{"compound": "Pb2SnS3", "space_group": "Pmmn", "method": "r2SCAN", "volume per atom [A^3/atom]": 27}
{"compound": "trigonal MgLaPt2Al2", "space_group": "P-3m1", "method": "PBEsol", "volume per atom [A^3/atom]": 19}
{"compound": "tetragonal Nb3MoAl4", "space_group": "I4mm", "method": "TM", "volume per atom [A^3/atom]": 17}
{"compound": "monoclinic Zr2PtGe2", "space_group": "C2/m", "method": "vdW-DF3-opt2", "volume per atom [A^3/atom]": 18}
{"compound": "rhombohedral Ag3Bi3ZrS8", "space_group": "R-3m", "method": "MACE-MPA-0 (machine-learned potential)", "volume per atom [A^3/atom]": 24}
{"compound": "tetragonal TaTi5In2", "space_group": "I4/mmm", "method": "PBEsol", "volume per atom [A^3/atom]": 18}
{"compound": "rhombohedral Hg2Zn3Se2Te3", "space_group": "R3m", "method": "Stillinger-Weber (force field)", "volume per atom [A^3/atom]": 28}
{"compound": "tetragonal Nb5Mo4Co", "space_group": "P4/mmm", "method": "PBEsol", "volume per atom [A^3/atom]": 16}
{"compound": "monoclinic K2HOBr", "space_group": "P21/m", "method": "PET-MAD-S 1.6 (machine-learned potential)", "volume per atom [A^3/atom]": 23}
{"compound": "triclinic Mg4ZrTi3O12", "space_group": "P-1", "method": "rigid-ion Morse (force field)", "volume per atom [A^3/atom]": 10}
{"compound": "trigonal cobalt aluminide (CoAl)", "space_group": "P3m1", "method": "PBEsol", "volume per atom [A^3/atom]": 12}
{"compound": "tetragonal Li2RaGeSe4", "space_group": "I-42m", "method": "PBEsol", "volume per atom [A^3/atom]": 26}
{"compound": "orthorhombic Nb2WMo3", "space_group": "Cmmm", "method": "PET-OMAD-S (machine-learned potential)", "volume per atom [A^3/atom]": 16}
{"compound": "Ti3Fe", "space_group": "Pm-3n", "method": "EAM (force field)", "volume per atom [A^3/atom]": 16}
{"compound": "monoclinic CuSn2As3", "space_group": "Cc", "method": "MACE-MPA-0 (machine-learned potential)", "volume per atom [A^3/atom]": 26}
{"compound": "cubic BeCu3S4", "space_group": "P-43m", "method": "PBEsol", "volume per atom [A^3/atom]": 16}